Simulation summary

Formula	Symmetry	Case	Theory	Remark	Result
tetragonal RbNa2VO4	No. 121	-	r2SCAN meta-GGA	doubtful	hole effective mass mh* harmonically averaged over directions 3.642 mₑ
tetragonal AgBGeSe4	No. 82	-	r2SCAN meta-GGA	-	hole effective mass mh* harmonically averaged over directions 1.168 mₑ; 50th-percentile optical transition energy 4.660 eV
tetragonal MgGa2Se4	No. 111	-	DFT-LDA	doubtful	hole effective mass mh* harmonically averaged over directions 0.822 mₑ
CsCl-type SrS	-	at 1.5 GPa	r2SCAN meta-GGA	-	hole effective mass mh* harmonically averaged over directions 0.441 mₑ
hexagonal Ga2InB3N6	No. 189	-	SCAN	doubtful	hole effective mass mh* harmonically averaged over directions 0.434 mₑ
trigonal Yb2O2S	No. 164	at 12 GPa	r2SCAN meta-GGA	4f levels left out	hole effective mass mh* harmonically averaged over directions 0.883 mₑ
tetragonal Ga8P7Sb	No. 121	(001) biaxial strain, ε = -0.8%	TPSS	-	hole effective mass mh* harmonically averaged over directions 0.205 mₑ
tetragonal Ca3SbBrCl2	No. 123	-	BEEF-vdW	-	hole effective mass mh* harmonically averaged over directions 0.395 mₑ; Hill shear modulus 20.42 GPa; E_Hill 50.20 GPa; elastic constant C11 69.97 GPa; elastic constant C12 10.05 GPa